DFT results

Within r²SCAN+U, CuNiF5 in C2 is found to have an energy above competing phases of 37 meV/atom.
Within r²SCAN, NiBa2H6 in Cmce is found to have an energy above competing phases of -29 meV/atom.
Hg3Rb2F9 in P-3m1 was studied in r²SCAN, where its energy above competing phases equals 11 meV/atom and its states at Fermi level equals 0.27 per eV per atom.
Within r²SCAN+U, FeNiLiO3 in Pm is found to have an energy above competing phases of 35 meV/atom.
Rb3As7 in P-1 was studied in r²SCAN+rVV10, where its energy above competing phases equals 11 meV/atom.
Within r²SCAN, CdMg2B2 in R-3m is found to have an energy above competing phases of 21 meV/atom.
CrMn3O8 in P1 was studied in r²SCAN+U, where its energy above competing phases equals 29 meV/atom.
Al2Hg5Br8 in P-1 was studied in r²SCAN+D4, where its energy above competing phases equals -4 meV/atom.
NiCuS6 in P2/m was studied in r²SCAN+rVV10, where its energy above competing phases equals 51 meV/atom.
NiTeO4 in I41md was studied in r²SCAN+U, where its energy above competing phases equals 35 meV/atom.
bismuth orthoborate in R3m was studied in r²SCAN+D4, where its energy above competing phases equals 46 meV/atom.
Within r²SCAN, AgBS3 in P21/c is found to have an energy above competing phases of 25 meV/atom.